{"formula": "Pb4SSe2Te", "sg": "Pmmm", "xc": "PBEsol", "shear modulus (Hill average) [GPa]": 28.83, "Young's modulus (Hill average) [GPa]": 73.16, "Poisson's ratio (Hill average)": 0.269, "longitudinal speed of sound in a polycrystal [km/s]": 3.330, "transverse speed of sound in a polycrystal [km/s]": 1.873, "elastic Debye temperature [K]": 202.0}
{"formula": "Hg4S2SeTe", "sg": "P1", "case": "P1-type order, 58% pairs of dissimilar atoms", "xc": "Stillinger-Weber (force field)", "shear modulus (Hill average) [GPa]": 19.47, "Young's modulus (Hill average) [GPa]": 52.35, "highest zone-centre vibration of the computed cell [cm⁻¹]": 335.7, "energy relative to the Cm order with 46% unlike pairs [meV/atom]": -6.314, "Poisson's ratio (Hill average)": 0.345, "longitudinal speed of sound in a polycrystal [km/s]": 3.203}